{"compound": "diamond cubic elemental silicon", "space_group": "Fd3̄m", "system": "substitutional Se impurity next to a substitutional Sn impurity, μ_tot(q = +2) = 0 μB, μ_tot(q = +1) = 1 μB", "method": "r2SCAN meta-GGA", "remark": "such values missed their lab check", "ΔE_rel at q = +2, initial geometry q = +1 [eV]": 0.03, "Huang-Rhys parameter for charge state +2, from the relaxed geometry of charge state +1": 1.5, "energy of the effective phonon mode at charge +2, 1D configuration coordinate for the +2/+1 transition [meV]": 23, "ΔE_rel at q = +1, initial geometry q = +2 [eV]": 0.03, "Huang-Rhys parameter for charge state +1, from the relaxed geometry of charge state +2": 1.4, "energy of the effective phonon mode at charge +1, 1D configuration coordinate for the +2/+1 transition [meV]": 22}
{"compound": "P63mc 4H-SiC with 1.56% substitution of C by Bi (7.6×10²⁰ cm⁻³)", "system": "periodically repeated neutral dopants, h site coordinated by 4 Si, r2SCAN lattice constants of the pristine host, site symmetry 3m, no SOC", "method": "r2SCAN meta-GGA", "remark": "the same calculation in HSE06 missed its lab check; another form is close in energy, and other methods may prefer it", "optical effective mass of the undoped host in the rigid-band approximation at the same electron concentration [m₀]": 0.420, "unscreened Drude plasma frequency of the pure host with equivalent rigid-band electron doping [eV]": 1.57}
{"compound": "amorphous mixed oxide of indium, gallium and zinc in the atomic proportions 2:3:1", "system": "O atom (bonded to 2 In and 1 Ga; 2.78 Å from the defect) at an O vacancy (charge 0; the missing O was bonded to 2 In, 1 Ga and 1 Zn; nearest metals In at 1.9 Å, Ga at 2.2 Å, Zn at 2.4 Å, In at 2.8 Å and Ga at 3.5 Å)", "method": "r2SCAN meta-GGA", "remark": "not checked against measurements; a learned potential made the glass; with the core hole its sign may differ", "initial-state O 1s binding energy relative to the average for oxygen in the defect-free film [eV]": 0.08, "initial-state contribution to the O 1s binding energy shift, referenced to the same atom with no defect present [eV]": 0.22}
{"compound": "amorphous InGaO_x (In/Ga = 3/1)", "system": "O atom (bonded to 3 In; 3.38 Å from the defect) at an O vacancy holding two H (charge +2; as one H on metal and a hydroxyl; the missing O was bonded to 2 In and 2 Ga; nearest metals Ga at 1.8 Å, In at 2.4 Å, Ga at 2.4 Å, In at 2.4 Å and Ga at 3.4 Å)", "method": "r2SCAN meta-GGA", "remark": "not checked against measurements; a learned potential made the glass; without the cell's charged background, about 0.2 eV higher per unit of positive charge; with the core hole its sign may differ", "initial-state O 1s binding energy relative to the average for oxygen in the defect-free film [eV]": 0.17, "initial-state contribution to the O 1s binding energy shift, referenced to the same atom with no defect present [eV]": 0.11}
{"compound": "exchange reaction Zr(CH₃)₂Cl₂(g) + Al(CH₃)₃(g) → Zr(CH₃)₃Cl(g) + Al(CH₃)₂Cl(g)", "method": "collision-limit rate theory on PW6B95-D3(BJ)//ωB97X-D3(BJ)", "remark": "not checked against measurements; no saddle was found, and the real rate may be far lower", "upper bound on log10(k∞/cm³ molecule⁻¹ s⁻¹) at 100 °C": -14.1, "upper bound on log10(k∞/cm³ molecule⁻¹ s⁻¹) at 200 °C": -12.9, "upper bound on log10(k∞/cm³ molecule⁻¹ s⁻¹) at 300 °C": -12.1, "upper bound on log10(k∞/cm³ molecule⁻¹ s⁻¹) at 400 °C": -11.6}
{"compound": "otherwise H-covered 3C-SiC(001)-2×1", "system": "reaction H(g) + CH3* → CH2* + H2(g) (abstraction by a radical) at a surface Si atom, with an H-terminated Si neighbour, 1.52 nm² supercell", "method": "rev-vdW-DF2//r²SCAN+rVV10", "remark": "r2SCAN+rVV10 missed its lab check on barriers; a lower path may exist", "saddle-point energy relative to the separated reactants [eV]": 0.06, "activation energy of the reverse reaction starting from the adsorbed products [eV]": 0.55}
{"compound": "5-cation-layer free-standing R3 HfO₂(111) slab", "system": "indexed on a 5.1 × 5.1 × 5.1 Å cell, with 2 × (O replaced by NH) on each face per 44 Å² cell, faces named by its polarization as cut", "method": "r²SCAN on r²SCAN+rVV10 geometries", "remark": "not checked against measurements; the film left that phase as it relaxed, and what it became depends on the search; sensitive to the arrangement of H", "vacuum-level shift on going from the negatively to the positively polarised face [eV]": 0.00}
{"compound": "single adatom of In at a step of type A (square microfacet) on Zn(0001)", "method": "transition-state theory on PBEsol with r²SCAN+rVV10's prefactor", "remark": "the same calculation in r2SCAN+rVV10 missed its lab check on barriers; the prefactor is assumed, and may be tenfold off; only a scale, as the barrier is under 3 kT", "frequency per pathway of exchange descent at the step edge at 400 °C [s⁻¹]": 1e+11}
{"compound": "C out-diffusion at the Al/Ru-terminated RuAl(110) surface", "system": "initial state: most stable subsurface site down to 2.15 Å, final state: most stable surface site, 1.3 C atoms nm⁻²", "method": "r²SCAN+rVV10 + harmonic transition-state theory on rescaled rev-vdW-DF2 geometries and vibrations", "remark": "not checked against measurements; the slab may have a lower magnetic state", "base-10 logarithm of the rate constant in s⁻¹ at 200 °C": 7.0, "base-10 logarithm of the rate constant in s⁻¹ at 300 °C": 8.1, "base-10 logarithm of the rate constant in s⁻¹ at 400 °C": 8.8}
{"compound": "reaction of aqueous OH⁻ with Si(SiH₃)₃-Br (a cluster model of Si after halogen etching) that breaks the Si-Br bond", "system": "cluster-continuum, 1 added explicit waters, etchant at 1 M, direct pathway without adduct intermediate", "method": "DLPNO-CCSD(T)/CBS//B3LYP-D4 plus ωB97M-V/SMD solvation", "remark": "this method missed its lab check; no saddle was found, so a constrained structure stands in for it; in ωB97M-V/SMD it lies below a neighboring minimum, so is no barrier from that side; with so few waters the separated reactants lie too high, so the etchant seems too reactive", "G(TS) − G(separated reactants) at 25 °C for forming Si-O, breaking Si-Br and transferring H [kJ/mol]": 31.6}
{"compound": "Hf₀.₇₅Zr₀.₂₅O₂:Sc (Pca2₁, 12.5% cation-site substitution, 3.12% of O sites vacant for charge balance)", "system": "zero pressure, one Hf₂₁Zr₇Sc₄O₆₂ SQS", "method": "r²SCAN+rVV10", "average Bader charge of Sc [e]": 2.12, "average Bader charge of Hf [e]": 2.72, "average Bader charge of Zr [e]": 2.69, "average Bader charge of O [e]": -1.36}
{"compound": "amorphous GaZnO_x (Ga/Zn = 1/5)", "system": "Zn atom (bonded to 4 O at 1.90 to 2.00 Å), melt-quench model no. 7, without defects", "method": "r²SCAN with semicore states", "remark": "such values missed their lab check; a learned potential made the glass", "⁶⁷Zn quadrupole coupling constant (C_Q) [MHz]": -12.7}
{"compound": "hydrogen-terminated Si₀.₅Ge₀.₅ (100)-(2×1) with singly capped dimer atoms, modified by adding 3.3 × 10¹⁴ cm⁻² of HCl", "system": "recoil ejection of H from the surface, 1.22 nm² slab at 0 K, H launched along the outward normal from 2.10 Å below the top atom, 1 bond to substrate Ge", "method": "RPBE on r²SCAN geometries", "remark": "not checked against measurements", "unrelaxed removal energy of neutral H (all atoms fixed) [eV]": 2.96}
{"compound": "SiH₃SiH₂SiH₂ adsorbate on tetragonal MoSi₂(112) (Si termination) precovered with CO at 9.7 nm⁻²", "system": "surface cell area 1.24 nm²", "method": "rev-vdW-DF2", "remark": "the surface itself rearranges; the layer rearranges into a lower form than its reference; an adsorbed state may be short-lived; the layer has a lower arrangement that the search missed; may include a further rebuilding of the surface", "net atoms-in-molecules (AIM) charge of the adsorbate [e]": 0.33, "adsorption-induced work function change [eV]": 0.08, "upper end of the adsorbate's harmonic vibrational spectrum [cm-1]": 2178}
{"compound": "amorphous mixed oxide of indium, gallium and zinc in the atomic proportions 1:4:1", "system": "In atom (bonded to 5 O; to 6 O without the defect; 2.72 Å from the defect) at an O vacancy holding one H (charge +1; as H on metal; the missing O was bonded to 1 In, 1 Ga and 1 Zn; nearest metals Ga at 2.1 Å, Zn at 2.1 Å, In at 2.7 Å, Ga at 2.7 Å and Zn at 3.1 Å)", "method": "r2SCAN meta-GGA", "remark": "such values missed their lab check, which had only other elements; a learned potential made the glass", "¹¹⁵In nuclear quadrupole coupling constant (C_Q) [MHz]": 208, "quadrupolar asymmetry parameter ηQ": 0.48}
{"compound": "amorphous mixed oxide of indium, gallium and zinc in the atomic proportions 2:1:3", "system": "In atom (bonded to 5 O; to 6 O without the defect; 2.44 Å from the defect) at an O vacancy (charge +2; the missing O was bonded to 2 In and 2 Zn; nearest metals In at 2.4 Å, In at 2.4 Å, Zn at 2.6 Å, Zn at 3.4 Å and Zn at 3.5 Å)", "method": "HSE06 on r²SCAN geometries", "remark": "such values missed their lab check, which had only other elements; a learned potential made the glass", "¹¹⁵In nuclear quadrupole coupling constant (C_Q) [MHz]": 251}